With PBEsol, we obtain for CsKMg2As2 (cesium potassium magnesium arsenide) (P4mm, no. 99) a calculated E_gap of 1.08 eV. With HISS, we obtain for cubic calcium hexafluorozirconate(001) (film thickness 8.5 Å) a calculated E_gap of 10.26 eV.